Computed values

β-Si$_3$N$_4$(0001) termination carrying 6.0 NH$_2$ + 6.0 NH per nm², N atom (in ClH7HfN3Si; bonded to 2 H and Hf; accepting an H bond from N) of the adsorbed product of the step Hf-N-H* + SiH2Cl2 → Hf-N-SiH2Cl* + HCl (earlier: HfCl4 binds at N-H and loses Cl as HCl, then NH3 replaces the grafted group's Cl with NH2, releasing HCl (three times)), at a coverage of 0.67/nm²
functional: HSE06 ΔSCF on r2SCAN+rVV10 geometries
remark: its lab check passed, but had no case like this; the product may have lower forms
N 1s binding energy (referenced to the vacuum level of the adsorbate-free surface, calibrated to one measured line): 401.25 eV
ΔE$_B$(N 1s) relative to the substrate line: 0.81 eV

OH-terminated α-quartz SiO$_2$(0001) with 9.7 OH nm⁻² as geminal silanols, N atom (in C11H25HfN3; bonded to 2 C and Hf) of reacted HfCp(NMe2)3 (turned into C11H25HfN3 (with H2 from the slab, on O)), at a coverage of 0.70/nm²
functional: HSE06 ΔSCF on r2SCAN+rVV10 geometries
remark: its lab check passed, but had no case like this; other products may be lower
N 1s binding energy (referenced to the vacuum level of the adsorbate-free surface, calibrated to one measured line): 403.99 eV